We ran DFT (r2SCAN) on N on O's site next to interstitial H in monoclinic ZrO2 (P21/c) (charge 0, at a 3-fold site of O, C1 symmetry, local vibrational mode: the highest of 2, mainly a stretch of N-H) and found that its 1D anharmonic fundamental frequency along this mode is 3241 1/cm, its ν_anh(0→2) is 6338 1/cm, its anharmonic v = 0 → 1 transition wavenumber on deuteration (H → D) is 2390 1/cm, its hydrogen-to-deuterium ratio of anharmonic vibrational wavenumbers is 1.356 and its (ν_anh − ν_harm)/ν_harm is -4.2 %. When H_i-N_O in o-HfO2 (Pca2_1) (charge 0, at a 3-fold site of O, C1 symmetry, local vibrational mode: the highest of 3, mainly a stretch of N-H) is calculated with DFT (r2SCAN), the 1D anharmonic fundamental frequency along this mode is 3292 1/cm, the ν_anh(0→2) is 6441 1/cm, the anharmonic v = 0 → 1 transition wavenumber on deuteration (H → D) is 2426 1/cm, the hydrogen-to-deuterium ratio of anharmonic vibrational wavenumbers is 1.357 and the (ν_anh − ν_harm)/ν_harm is -4.1 %.